compound, space group, system, theory, remark, Em in the basal plane [eV], "activation enthalpy of diffusion perpendicular to c, ΔHf + ΔHm, at stoichiometry and 300 °C [eV]", "activation energy for basal migration, measured from the lowest-lying metastable configuration on the path [eV]", Em along c [eV], "Q∥c (formation plus migration), stoichiometric crystal at 300 °C [eV]", "migration energy along c, referenced to the lowest-energy metastable state on the migration path [eV]"
Cu2Al3, P-3m1, aluminum vacancy defect (Vac(Al)), RPBE, the same calculation in r2SCAN missed its lab check on diffusion in compounds; its lowest form is Cu vacancy plus Cu on Al's site, 0.76, 0.93, 0.62, 0.83, 1.01, 0.69